DFT results

crystal  system  functional  remark  change in the electron barrier on polarization switching (pointing away from the electrode minus toward it) [eV]
(0001)-oriented wurtzite Al₀.₆₇Sc₀.₃₃N between short-circuited titanium-terminated TiN(111) electrodes  8 cation planes thick, ordered alloy with zigzag chains of the rarer cation, rock-salt TiN strained to fit the film, abrupt single-domain model, with Mo in place of the metal of the electrode's first plane at its top interface, at the bottom electrode  TASK on r2SCAN+rVV10 geometries  the same calculation in r2SCAN+rVV10 missed its lab check; the electrode is strained by up to 5.6%; an electrode reconstructed; includes any change in the interface's bonding  -1.14